We ran r2SCAN+rVV10 on CaLaAsS (R3m) and found that its shear modulus is 39.3 GPa, its Young's modulus is 97.3 GPa, its Poisson ratio is 0.24, its density is 4.47 g/cm³, its hydrostatic bulk modulus is 61.6 GPa and its universal anisotropy index is 0.29.
We ran DFT-r2SCAN on La2PdN2 (I4/mmm) and found that its shear modulus is 52.4 GPa, its Young's modulus is 137 GPa, its Poisson ratio is 0.30, its density is 7.65 g/cm³, its hydrostatic bulk modulus is 116 GPa and its universal anisotropy index is 0.66.
When MnPdTiSe4 (Cm) is calculated with DFT-r2SCAN, the shear modulus is 24.0 GPa, the Young's modulus is 63.6 GPa, the Poisson ratio is 0.33, the density is 6.17 g/cm³, the hydrostatic bulk modulus is 60.4 GPa and the universal anisotropy index is 0.39.
We ran DFT-r2SCAN on RbCd(CO3)F (P-6m2) and found that its shear modulus is 24.8 GPa, its Young's modulus is 66.3 GPa, its Poisson ratio is 0.33, its density is 4.50 g/cm³, its hydrostatic bulk modulus is 66.9 GPa and its universal anisotropy index is 0.32.
When Hf3Rh5 (Pbam) is calculated with DFT-r2SCAN, the shear modulus is 72.3 GPa, the Young's modulus is 194 GPa, the Poisson ratio is 0.35, the density is 13.5 g/cm³, the hydrostatic bulk modulus is 209 GPa and the universal anisotropy index is 0.36.
When Y4PNS2 (P2/m) is calculated with DFT-r2SCAN, the shear modulus is 71.8 GPa, the Young's modulus is 175 GPa, the Poisson ratio is 0.22, the density is 4.83 g/cm³, the hydrostatic bulk modulus is 105 GPa and the universal anisotropy index is 0.39.
We ran DFT-r2SCAN on MgRu2O6 (P-31m) and found that its shear modulus is 64.9 GPa, its Young's modulus is 166 GPa, its Poisson ratio is 0.28, its density is 5.44 g/cm³, its hydrostatic bulk modulus is 123 GPa and its universal anisotropy index is 0.35.
When Ag2GaSbS4 (Pmn21) is calculated with DFT-r2SCAN, the shear modulus is 16.6 GPa, the Young's modulus is 44.5 GPa, the Poisson ratio is 0.34, the density is 4.80 g/cm³, the hydrostatic bulk modulus is 44.4 GPa and the universal anisotropy index is 1.7.